At the r2SCAN level, GdV in P4/nmm shows a largest local moment of 7.21 Bohr magnetons, a magnetization of 0.00 T, a spin polarization ratio at the Fermi energy (absolute value) of 0.00 % and a FM stabilisation energy against the most favourable competing order of -114 meV per magnetic atom. At the r2SCAN level, Li2CoSn5 in I-42d shows a largest local moment of 1.39 Bohr magnetons, a magnetization of 0.00 T, a spin polarization ratio at the Fermi energy (absolute value) of 0.00 % and a FM stabilisation energy against the most favourable competing order of -8 meV per magnetic atom. At the r²SCAN+rVV10 level, Bi2Cd2Mn3In4Te8 in Pmm2 shows a largest local moment of 4.38 Bohr magnetons, a magnetization of 0.09 T and a FM stabilisation energy against the most favourable competing order of -68.2 meV per magnetic atom. According to r²SCAN+U, CaYNiFeO6 in Pc has a largest local moment of 3.15 Bohr magnetons, a magnetization of 0.55 T and a FM stabilisation energy against the most favourable competing order of 53.8 meV per magnetic atom. At the r2SCAN level, Cr2V3N3 in I4/mmm (remark: the magnetic order is undecided) shows a largest local moment of 1.71 Bohr magnetons, a magnetization of 0.00 T and a spin polarization ratio at the Fermi energy (absolute value) of 0.00 %. According to r²SCAN+U, Co2IrO4 in Pmn2_1 has a largest local moment of 2.44 Bohr magnetons, a magnetization of 0.00 T, a spin polarization ratio at the Fermi energy (absolute value) of 0.00 % and a FM stabilisation energy against the most favourable competing order of -88 meV per magnetic atom. At the r2SCAN level, Tc3Mn2C in P4_132 shows a largest local moment of 3.36 Bohr magnetons, a magnetization of 0.00 T, a spin polarization ratio at the Fermi energy (absolute value) of 0.00 % and a FM stabilisation energy against the most favourable competing order of -252 meV per magnetic atom. According to r²SCAN+rVV10, AgMo(PO4)F2 in P21/c (remark: the magnetic order is undecided) has a largest local moment of 1.02 Bohr magnetons, a magnetization of 0.00 T and a FM stabilisation energy against the most favourable competing order of 0.0 meV per magnetic atom. According to r²SCAN+U, Ac2Cu2O5 in Pbam has a largest local moment of 0.64 Bohr magnetons and a magnetization of 0.00 T. At the r²SCAN+U level, Cs2NiFeO4 in C2 shows a largest local moment of 3.62 Bohr magnetons, a magnetization of 0.00 T and a FM stabilisation energy against the most favourable competing order of -351 meV per magnetic atom. According to r2SCAN, Sr7Ta4V2O21 in R32 (remark: the magnetic order is undecided) has a largest local moment of 0.83 Bohr magnetons, a magnetization of 0.05 T, a spin polarization ratio at the Fermi energy (absolute value) of 100 % and a FM stabilisation energy against the most favourable competing order of 0.0 meV per magnetic atom. At the r²SCAN+U level, CaLaMnNbO6 in P21 shows a largest local moment of 4.18 Bohr magnetons, a magnetization of 0.00 T and a FM stabilisation energy against the most favourable competing order of -6 meV per magnetic atom. At the r2SCAN level, CaTiVCoCu in Cmcm shows a largest local moment of 1.32 Bohr magnetons, a magnetization of 0.00 T, a spin polarization ratio at the Fermi energy (absolute value) of 0.00 % and a FM stabilisation energy against the most favourable competing order of -12 meV per magnetic atom. At the r2SCAN level, TiGe5 in Pmma shows a largest local moment of 0.47 Bohr magnetons, a magnetization of 0.00 T, a spin polarization ratio at the Fermi energy (absolute value) of 0.00 % and a FM stabilisation energy against the most favourable competing order of -4 meV per magnetic atom. At the r²SCAN+U level, Li2MnVO4F in Pnma shows a largest local moment of 4.16 Bohr magnetons, a magnetization of 0.00 T and a FM stabilisation energy against the most favourable competing order of -6 meV per magnetic atom. At the r2SCAN level, Mn2Fe3Ge3 in Cmcm (remark: the magnetic order is undecided) shows a largest local moment of 3.47 Bohr magnetons, a magnetization of 1.46 T, a spin polarization ratio at the Fermi energy (absolute value) of 34 % and a FM stabilisation energy against the most favourable competing order of 2 meV per magnetic atom.